low quartz (silica), hydrogen–boron complex (H$_{i}$–B$_{Si}$), charge 0, C1 symmetry, local vibrational mode: the highest of 7, mainly a stretch of O-H
functional: PBEsol at r²SCAN's lattice
harmonic vibrational wavenumber: 3543 cm-1

Si$_3$N$_4$ (amorphous, surface NH$_2$: 4.3 nm⁻², surface NH: 4.3 nm⁻²), band of the symmetric N-H stretch of weakly hydrogen-bonded NH2 bonded to Si (one mode per cell), 1.2 nm² cell
functional: PBEsol
remark: such values missed their lab check in r2SCAN+rVV10; one small patch, and a learned potential made the glass
ω$_{harm}$: 3313 cm-1

otherwise H-covered Si(110), band of the antisymmetric deformation of CH3 bonded to Si (2 modes per cell) at the reacting site after the step SiH3CH3(g) → SiH2CH3* + H* (at two bonded surface atoms (bare Si and bare Si)), 1.3 nm² cell
functional: rev-vdW-DF2
remark: the product may have lower forms
intensity-weighted average harmonic wavenumber: 1402 cm-1

monoclinic hafnium oxide (space group P2$_1$/c, No. 14), hydrogen–nitrogen complex (H$_{i}$–N$_{O}$), charge 0, at a 3-fold site of O, C1 symmetry, local vibrational mode: the highest of 2, mainly a stretch of N-H
functional: PBEsol at r²SCAN's lattice
harmonic vibrational wavenumber: 3247 cm-1